Calculated properties

With r²SCAN, we obtain for MoTa$_2$V$_3$C$_3$ (space group P3m1, trigonal) a ΔE$_f$ of -0.54 eV per atom. Calculations on Fe3PbSb2 (space group P-6m2) with AM05 (remark: doubtful: it includes the strain energy of another functional's geometry) yield a ΔE$_f$ of 0.22 eV per atom. With optB88-vdW, we obtain for Ca2YMg3 (space group P4/mmm) a ΔE$_f$ of -0.10 eV per atom. Calculations on KLiZnO$_2$ (space group P3m1, trigonal) with PBEsol+D3 yield a ΔE$_f$ of -1.60 eV per atom. With LDA, we obtain for BaPb$_3$Te$_4$ (space group Cmmm, orthorhombic) (remark: doubtful: it includes the strain energy of another functional's geometry) a ΔE$_f$ of -0.68 eV per atom. Calculations on CsGeSeS$_2$ (space group P1, triclinic) with r²SCAN+D3(BJ)-ATM (remark: doubtful: it includes the strain energy of another functional's geometry) yield a ΔE$_f$ of -0.81 eV per atom. Calculations on ZrTaTi$_2$Ge$_2$ (space group P4mm, tetragonal) with GGA-PBEsol yield a ΔE$_f$ of -0.65 eV per atom. With r²SCAN+rVV10, we obtain for CuPSe (space group Pmn21) a ΔE$_f$ of -0.04 eV per atom. With r²SCAN, we obtain for Ni$_3$In$_2$Au (space group P6/mmm, hexagonal) a ΔE$_f$ of -0.04 eV per atom. Calculations on LaSc$_2$RhZn$_2$ (space group I4mm, tetragonal) with GGA-PBEsol yield a ΔE$_f$ of -0.46 eV per atom. Calculations on In$_2$AlGaSbAs$_3$ (space group Cm, monoclinic) with rev-vdW-DF2 yield a ΔE$_f$ of -0.22 eV per atom. With r²SCAN, we obtain for Sr$_2$PdPtSn$_6$ (space group Amm2, orthorhombic) a ΔE$_f$ of -0.62 eV per atom. With LDA, we obtain for CoAl4 (space group I4/mmm) a ΔE$_f$ of -0.26 eV per atom. Measurements on CoAl4 (phase not stated) find a formation enthalpy of -38.5 kcal/mol (298 K). With TM, we obtain for Sc6TaO12 (space group R-3) a ΔE$_f$ of -3.37 eV per atom. With HSE, we obtain for Mg$_2$STe (space group P3m1, trigonal) (remark: doubtful: it includes the strain energy of another functional's geometry) a ΔE$_f$ of -1.23 eV per atom. With LDA, we obtain for Pb$_2$Sn$_2$S$_3$Te (space group Amm2, orthorhombic) (remark: doubtful: it includes the strain energy of another functional's geometry) a ΔE$_f$ of -0.45 eV per atom. Calculations on Ba$_3$LaY$_3$O$_9$ (space group R3, rhombohedral) with r²SCAN yield a ΔE$_f$ of -3.42 eV per atom. With r²SCAN, we obtain for Cs$_2$HfBrI$_5$ (space group I4mm, tetragonal) a ΔE$_f$ of -1.69 eV per atom. With HSE, we obtain for Nb6PtAu (space group Pm-3) (remark: doubtful: it includes the strain energy of another functional's geometry) a ΔE$_f$ of -0.32 eV per atom. Calculations on CoAuIn$_3$ (space group P3m1, trigonal) with GGA-PBEsol yield a ΔE$_f$ of -0.07 eV per atom. With SOGGA, we obtain for Heusler HfCo$_2$Ga a ΔE$_f$ of -0.54 eV per atom. Calculations on Ba$_2$PdSe (space group R-3m, rhombohedral) with GGA-PBEsol yield a ΔE$_f$ of -1.15 eV per atom. Calculations on LaPdGa$_2$Si (space group I4mm, tetragonal) with PET-MAD-S 1.6 (machine-learned potential) yield a ΔE$_f$ of -0.81 eV per atom. Calculations on LiCaAs (space group P6$_3$/mmc, hexagonal) with HSE (remark: doubtful: it includes the strain energy of another functional's geometry) yield a ΔE$_f$ of -1.16 eV per atom.